Simulation summary

crystal; system; method; remark; result
non-crystalline In–Ga–Zn oxide with [In]:[Ga]:[Zn] = 1:4:1; "O atom (bonded to 3 Ga; 2.74 Å from the defect) at interstitial H (charge -1; as a hydroxyl; nearest metals Ga at 2.5 Å, Ga at 2.6 Å, In at 2.8 Å, Ga at 2.8 Å and Ga at 3.6 Å)"; LAK on r2SCAN geometries; "such values missed their lab check; a learned potential made the glass; metals trap two of the electrons, and in HSE06 such forms are almost never as stable as charge +1"; ¹⁷O quadrupole coupling constant (C_Q) 4.82 MHz
Ga2O3 with an amorphous structure; "O atom (bonded to 3 Ga; 2.90 Å from the defect) at interstitial H (charge -1; as H on metal; nearest metals Ga at 1.6 Å, Ga at 2.0 Å, Ga at 3.1 Å, Ga at 3.6 Å and Ga at 3.6 Å)"; LAK on r2SCAN geometries; "such values missed their lab check; a learned potential made the glass; usually not the lowest form at this charge"; ¹⁷O quadrupole coupling constant (C_Q) 5.54 MHz
amorphous In-Ga-O with In:Ga = 1:1; O atom (bonded to 2 In and 1 Ga at 1.93 to 2.12 Å), defect-free, quenched sample 5; HSE06 on r2SCAN geometries; "such values missed their lab check; a learned potential made the glass"; ¹⁷O quadrupole coupling constant (C_Q) 2.57 MHz
amorphous Ga-Zn-O with Ga:Zn = 1:5; "O atom (bonded to 4 Zn; 2.11 Å from the defect) at interstitial H (charge -1; as a hydroxyl; nearest metals Zn at 2.3 Å, Zn at 2.3 Å, Zn at 2.4 Å, Zn at 2.4 Å and Zn at 2.5 Å)"; DFT (r2SCAN); "such values missed their lab check; a learned potential made the glass; it may ionize in a larger cell; metals trap two of the electrons, and in HSE06 such forms are almost never as stable as charge +1; includes a lasting rearrangement of the glass"; "¹⁷O quadrupole coupling constant (C_Q) 2.16 MHz; ηQ 0.45"
amorphous Ga-Zn oxide (Ga:Zn = 1:2); "O atom (bonded to 1 Ga and 2 Zn; 2.85 Å from the defect) at an O vacancy holding one H (charge -1; as H on metal; the missing O was bonded to 1 Ga and 3 Zn; nearest metals Ga at 1.8 Å, Zn at 2.1 Å, Zn at 2.2 Å, Zn at 2.8 Å and Zn at 3.2 Å)"; HSE06 on r2SCAN geometries; "such values missed their lab check; a learned potential made the glass; metals trap two of the electrons, and in HSE06 such forms are almost never as stable as charge +1"; ¹⁷O quadrupole coupling constant (C_Q) 5.91 MHz
amorphous In-Zn-O with In:Zn = 1:1; "O atom (neighbours In at 2.10 Å (which has 6 O), In at 2.14 Å (5 O), In at 2.15 Å (6 O); 2.86 Å from the defect) at interstitial H (charge -1; as H on metal; nearest metals Zn at 1.6 Å, In at 1.9 Å, Zn at 2.2 Å, In at 3.2 Å and In at 3.2 Å)"; HSE06 on r2SCAN geometries; "such values missed their lab check; a learned potential made the glass; usually not the lowest form at this charge"; "¹⁷O quadrupole coupling constant (C_Q) 5.63 MHz; ηQ 0.36"
amorphous Ga-Zn-O with Ga:Zn = 5:1; "O atom (bonded to 2 Ga and 1 Zn; 3.92 Å from the defect) at interstitial H (charge +1; as a hydroxyl; nearest metals Ga at 2.3 Å, Ga at 2.5 Å, Zn at 2.6 Å, Ga at 2.6 Å and Zn at 3.1 Å)"; LAK on r2SCAN geometries; "such values missed their lab check; a learned potential made the glass"; ¹⁷O quadrupole coupling constant (C_Q) 4.80 MHz
non-crystalline In–Ga–Zn oxide with [In]:[Ga]:[Zn] = 3:2:1; O atom (bonded to 2 In, 1 Ga and 1 Zn at 1.82 to 2.33 Å), defect-free, quenched sample 6; HSE06 on r2SCAN geometries; "such values missed their lab check; a learned potential made the glass; the sign means little, as η is near 1"; ¹⁷O quadrupole coupling constant (C_Q) 2.46 MHz
non-crystalline In–Ga–Zn oxide with [In]:[Ga]:[Zn] = 1:1:4; "O atom (bonded to 2 In and 2 Zn; 2.92 Å from the defect) at interstitial H (charge -1; as H on metal; nearest metals Zn at 1.6 Å, Zn at 1.7 Å, Ga at 3.0 Å, Ga at 3.1 Å and Zn at 3.6 Å)"; DFT (r2SCAN); "such values missed their lab check; a learned potential made the glass; usually not the lowest form at this charge"; "¹⁷O quadrupole coupling constant (C_Q) -1.92 MHz; ηQ 0.39"
amorphous In-Zn-O with In:Zn = 2:1; O atom (bonded to 4 In at 2.19 to 2.34 Å), defect-free, quenched sample 6; DFT (r2SCAN); "such values missed their lab check; a learned potential made the glass"; "¹⁷O quadrupole coupling constant (C_Q) 2.86 MHz; ηQ 0.64"
amorphous Ga-Zn-O with Ga:Zn = 2:1; "O atom (bonded to 2 Ga and 1 Zn; 2.78 Å from the defect) at an O vacancy holding two H (charge +2; as one H on metal and a hydroxyl; the missing O was bonded to 2 Ga and 2 Zn; nearest metals Ga at 1.7 Å, Ga at 2.3 Å, Zn at 2.4 Å, Zn at 2.5 Å and Ga at 3.5 Å)"; DFT (r2SCAN); "such values missed their lab check; a learned potential made the glass"; "¹⁷O quadrupole coupling constant (C_Q) 4.71 MHz; ηQ 0.29"
amorphous In-Zn-O with In:Zn = 1:5; "O atom (bonded to 1 In and 2 Zn; to 1 In and 3 Zn without the defect; 2.99 Å from the defect) at interstitial H (charge -1; as H on metal; nearest metals Zn at 1.6 Å, Zn at 1.6 Å, Zn at 2.6 Å, Zn at 2.7 Å and Zn at 2.9 Å)"; HSE06 on r2SCAN geometries; "such values missed their lab check; a learned potential made the glass; the structure isn't a minimum in HSE06; usually not the lowest form at this charge; includes a lasting rearrangement of the glass"; ¹⁷O quadrupole coupling constant (C_Q) -3.18 MHz